Calculated properties

| Crystal | Space group | Theory | Result |
|---|---|---|---|
| La3CoCu | P-1 | r2SCAN | elastic constant C44 16.1 GPa; elastic constant C55 9.5 GPa; elastic constant C66 11.5 GPa; elastic constant C14 -1.3 GPa; elastic constant C15 2.7 GPa; elastic constant C16 1.0 GPa |
| InAl(BO3)2 | R-3 | r2SCAN | elastic constant C15 -14.9 GPa |
| tetragonal ErFe2Si2 | I4/mmm, tetragonal | r2SCAN | elastic constant C11 192 GPa; elastic constant C12 117 GPa; elastic constant C13 84.2 GPa; elastic constant C33 256 GPa; elastic constant C44 79.1 GPa; elastic constant C66 104 GPa |
| orthorhombic ZrCr6Ge6 | Amm2, orthorhombic | r2SCAN | elastic constant C11 274 GPa; elastic constant C12 34.2 GPa; elastic constant C13 40.6 GPa; elastic constant C22 169 GPa; elastic constant C23 18.0 GPa; elastic constant C33 182 GPa |
| tetragonal TaNb2 | I4/mmm, tetragonal | r2SCAN | elastic constant C11 269 GPa; elastic constant C12 138 GPa; elastic constant C13 147 GPa; elastic constant C33 266 GPa; elastic constant C44 31.0 GPa; elastic constant C66 29.4 GPa |
| Ni5Si3 | P63/mcm | r2SCAN | elastic constant C11 311 GPa; elastic constant C12 178 GPa; elastic constant C13 96.7 GPa; elastic constant C33 331 GPa; elastic constant C44 45.4 GPa |
| Sr3Co2TaO9 | C2 | r²SCAN+U | elastic constant C44 58.8 GPa; elastic constant C55 81.7 GPa; elastic constant C66 62.7 GPa; elastic constant C15 14.6 GPa; elastic constant C25 8.8 GPa; elastic constant C35 5.5 GPa |
| monoclinic CuFeSe4 | P2/m, monoclinic | r2SCAN | elastic constant C11 141 GPa; elastic constant C12 41.1 GPa; elastic constant C13 47.8 GPa; elastic constant C22 90.6 GPa; elastic constant C23 40.4 GPa; elastic constant C33 124 GPa |
| Hf3GeAs2 | Immm | r2SCAN | elastic constant C44 47.0 GPa; elastic constant C55 134 GPa; elastic constant C66 47.2 GPa |
| orthorhombic Sr2MgAs2 | Cmc2_1, orthorhombic | r²SCAN+rVV10 | elastic constant C11 98.3 GPa; elastic constant C12 27.1 GPa; elastic constant C13 27.3 GPa; elastic constant C22 74.8 GPa; elastic constant C23 30.8 GPa; elastic constant C33 59.8 GPa |
| tetragonal Ba2Mg | I4/mmm, tetragonal | r2SCAN | elastic constant C11 22.1 GPa; elastic constant C12 6.8 GPa; elastic constant C13 8.3 GPa; elastic constant C33 17.1 GPa; elastic constant C44 9.1 GPa; elastic constant C66 12.2 GPa |
| Sc3RhAl3Si2 | P-62m | r2SCAN | elastic constant C11 218 GPa; elastic constant C12 58.1 GPa; elastic constant C13 73.3 GPa; elastic constant C33 218 GPa; elastic constant C44 107 GPa |
| triclinic C5H15Cl2NPW | P-1, triclinic | r²SCAN+rVV10 | elastic constant C44 5.1 GPa; elastic constant C55 4.3 GPa; elastic constant C66 4.2 GPa; elastic constant C14 -0.3 GPa; elastic constant C15 1.2 GPa; elastic constant C16 1.4 GPa |
| Ni2PdF6 | P-31m | r²SCAN+U | elastic constant C11 167 GPa; elastic constant C12 94.5 GPa; elastic constant C13 87.3 GPa; elastic constant C33 109 GPa; elastic constant C44 53.0 GPa; elastic constant C15 -9.1 GPa |
| CaBiFeO5 | P21/c | r²SCAN+U | elastic constant C11 132 GPa; elastic constant C12 45.3 GPa; elastic constant C13 49.7 GPa; elastic constant C22 180 GPa; elastic constant C23 78.7 GPa; elastic constant C33 135 GPa |
| rock-salt HoSe | Fm-3m | r2SCAN | elastic constant C11 224 GPa; elastic constant C12 23.9 GPa; elastic constant C44 14.8 GPa |
| triclinic NiV2Te2O10 | P-1, triclinic | r²SCAN+U | elastic constant C44 62.9 GPa; elastic constant C55 59.4 GPa; elastic constant C66 46.9 GPa; elastic constant C14 14.9 GPa; elastic constant C15 0.2 GPa; elastic constant C16 -0.8 GPa |
| orthorhombic CdZnSe2 | Pmn2_1, orthorhombic | r²SCAN+rVV10 | elastic constant C11 85.9 GPa; elastic constant C12 49.9 GPa; elastic constant C13 38.5 GPa; elastic constant C22 92.8 GPa; elastic constant C23 41.4 GPa; elastic constant C33 98.8 GPa |
| hexagonal Ba4Zn3F14 | P-62m, hexagonal | r2SCAN | elastic constant C11 106 GPa; elastic constant C12 51.0 GPa; elastic constant C13 54.8 GPa; elastic constant C33 98.8 GPa; elastic constant C44 28.7 GPa |
| monoclinic K3Cu3Ta2S8 | C2/c, monoclinic | r²SCAN+rVV10 | elastic constant C44 6.6 GPa; elastic constant C55 6.3 GPa; elastic constant C66 11.8 GPa; elastic constant C15 -4.8 GPa; elastic constant C25 -4.5 GPa; elastic constant C35 -3.3 GPa |
| tetragonal Er2Ni2In | P4/mbm, tetragonal | r2SCAN | elastic constant C11 140 GPa; elastic constant C12 73.5 GPa; elastic constant C13 73.6 GPa; elastic constant C33 124 GPa; elastic constant C44 54.3 GPa; elastic constant C66 48.2 GPa |
| SrCaMgSbAs | Cmc21 | r²SCAN+rVV10 | elastic constant C11 88.2 GPa; elastic constant C12 24.4 GPa; elastic constant C13 31.3 GPa; elastic constant C22 67.9 GPa; elastic constant C23 24.1 GPa; elastic constant C33 72.0 GPa |
| orthorhombic ScRuRhAl | Pmmm, orthorhombic | r2SCAN | elastic constant C11 296 GPa; elastic constant C12 131 GPa; elastic constant C13 104 GPa; elastic constant C22 280 GPa; elastic constant C23 145 GPa; elastic constant C33 289 GPa |
| hexagonal Sc2ZrAl6 | P6/mmm, hexagonal | r2SCAN | elastic constant C11 211 GPa; elastic constant C12 57.5 GPa; elastic constant C13 50.3 GPa; elastic constant C33 157 GPa; elastic constant C44 88.9 GPa |